{"formula": "ordered Hf0.5Zr0.5O2", "sg": "#4", "case": "hafnium-site potassium, chemically ordered alloy", "xc": "r2SCAN with HSE06 band edges + a polaron self-interaction correction", "remark": "a charge may not be stable; such peaks were too low in GaN", "emission peak if radiative (electron capture at charge -2) [eV]": 2.63}